DFT results

formula & space group & system & method & electron affinity [eV] \\
\hline
Mg2CdZnSe4(110) surface & I-42m, No. 121 & terminated by CdZnSe2 over Se, from the bulk band edges & HSE06 hybrid DFT & 4.1 \\